First-principles data

MgPtGe (P-62m), (10-11) surface; r2SCAN meta-GGA; γ$_{surf}$ 1.02 J/m^2
Zn9In(CN2)10 (P1); r2SCAN meta-GGA; V/N 13.2 Å³/atom